Computed values

chalcopyrite BeGeN2, dysprosium at the germanium position, equilibrated with the crystal's decomposition phases
functional: r2SCAN with HSE06 band edges
remark: further charges may be stable
defect formation energy at mid-gap: 3.64 eV

NaLi₂CuBr₄ [No. 121], Cu-on-Li antisite defect (Cu_Li), in equilibrium with the host's decomposition products
functional: r2SCAN+rVV10 with HSE06 band edges
defect formation energy at mid-gap: 0.11 eV

Y₂TeSe₂ [No. 71], native Y interstitial (Yᵢ), optimal growth conditions for forming the defect
functional: r2SCAN+rVV10 with HSE06 band edges
remark: further charges may be stable
defect formation energy at mid-gap: -0.95 eV

pyrite-type platinum diphosphide [No. 205], Si incorporated on the P sublattice (Si_P), optimal growth conditions for forming the defect
functional: r2SCAN with HSE06 band edges
defect formation energy at mid-gap: -0.01 eV

SrCaMgSbAs [No. 36], O incorporated on the Sb sublattice (O_Sb), optimal growth conditions for forming the defect
functional: r2SCAN+rVV10 with HSE06 band edges
defect formation energy at mid-gap: 2.81 eV

β-gallium(III) oxide [No. 12], Cu incorporated on the Ga sublattice (Cu_Ga), 4i site at (0.34, 0, 0.19), under the growth conditions most favorable for the defect
functional: r2SCAN with HSE06 band edges
remark: further charges may be stable
defect formation energy at mid-gap: 1.00 eV

BiCdS₂Br [No. 12], Sn incorporated on the Bi sublattice (Sn_Bi), optimal growth conditions for forming the defect
functional: r2SCAN with HSE06 band edges
remark: further charges may be stable
defect formation energy at mid-gap: 0.53 eV

Bi₂PdZrO₆ [No. 5], Zr-on-Pd antisite defect (Zr_Pd), optimal growth conditions for forming the defect
functional: r2SCAN with HSE06 band edges
remark: further charges may be stable
defect formation energy at mid-gap: 1.78 eV

Ba₄RhSbO₈ [No. 65], vacant Ba site (Va_Ba), 4j position, fractional coordinates 0, 0.14, 0.5, at the defect's most favourable allowed chemical potentials
functional: r2SCAN with HSE06 band edges
remark: further charges may be stable
defect formation energy at mid-gap: 1.99 eV

Tb₇RhI₁₂ [No. 148], vacant I site (Va_I), 18f site at (0.02, 0.59, 0.16), most favorable growth conditions for the defect
functional: r2SCAN+rVV10 with HSE06 band edges
remark: further charges may be stable
defect formation energy at mid-gap: 1.36 eV

Ba3(BO3)As [P63/mmc], As vacancy, in the growth that favours it most
functional: r2SCAN with HSE06 band edges
remark: further charges may be stable
defect formation energy at mid-gap: 0.46 eV

scandium(III) selenide [No. 70], Hf incorporated on the Sc sublattice (Hf_Sc), Wyckoff site 16g, x = 0.12, y = 0.12, z = 0.04, growth conditions minimizing the defect's E_form
functional: r2SCAN with HSE06 band edges
remark: further charges may be stable
defect formation energy at mid-gap: -0.63 eV

Cs₃Tb₂DyS₆ [No. 12], Ba incorporated on the Cs sublattice (Ba_Cs), Wyckoff site 4g, x = 0, y = 0.33, z = 0, growth conditions minimizing the defect's E_form
functional: r2SCAN+rVV10 with HSE06 band edges
defect formation energy at mid-gap: -0.46 eV

In₆MoO₁₂ [No. 148], vacant O site (Va_O), 18f site at (0.02, 0.18, 0.88), most favorable growth conditions for the defect
functional: r2SCAN with HSE06 band edges
remark: further charges may be stable
defect formation energy at mid-gap: -1.38 eV

monoclinic aluminium niobate, vacant O site (Va_O), 4i site at (0.37, 0, 0.81), under the growth conditions most favorable for the defect
functional: r2SCAN with HSE06 band edges
defect formation energy at mid-gap: -0.14 eV

barium hexafluorogermanate [No. 166], vacant F site (Va_F), optimal growth conditions for forming the defect
functional: r2SCAN with HSE06 band edges
defect formation energy at mid-gap: 0.57 eV